DFT results

P on Te's site in Mg2CdBe2Te5 (P21) was studied in r2SCAN+rVV10, against HSE06's band edges, where its ionisation energy of the P acceptor (E_A − E_VBM) equals 0.49 eV and its energy separation between the deepest defect level and the nearest band edge equals 0.49 eV.